Calculated properties

compound & symmetry & functional & remark & result & measured \\
\hline
Cr2 Li2 Se5 Sr1 & P6$_{3}$/mmc & DFT (r2SCAN) & - & mass density 4.47 g cm⁻³; decomposition energy (negative if stable) 188 meV per atom; cohesive energy E$_{c}$ 3.64 eV/atom; electronic DOS g(E$_{F}$) 0.21 per eV per atom & - \\
O3 Ti2 & Cc & r2SCAN+U & - & compression modulus 127 GPa & O3 Ti2 (α-Al2O3 type, R-3c): bulk modulus = 206.44 GPa (296 K, isothermal, Hill average of single-crystal constants, ultrasonic pulse) \\
Cl7 Co1 Fe1 Ho1 & C2/m & r2SCAN+U+rVV10 & 4f moments left out; the magnetic order is undecided & largest atom-resolved magnetic moment 3.62 μB; μ_0M_s 0.00 T; E(lowest non-FM order) − E(FM) -1 meV per magnetic atom & - \\
(211) Mn2 O6 Rh1 surface & P4$_{2}$/mnm & DFT (r2SCAN) & - & surface energy 1.58 J/m^2 & - \\
As1 Cr1 Ti1 & Pnma & DFT (r2SCAN) & - & compression modulus 127 GPa & - \\
Ca2 Gd2 O5 & C2/m & DFT (r2SCAN) & - & volume 14.2 A^3/atom & - \\
(100) Ba3 Se5 Si1 surface & I4/mcm & DFT (r2SCAN) & - & VBM depth below vacuum 4.29 eV & - \\
Cr1 Ge1 O6 V2 & R3 & hybrid DFT (HSE06) & - & theoretical bandgap energy 1.61 eV & - \\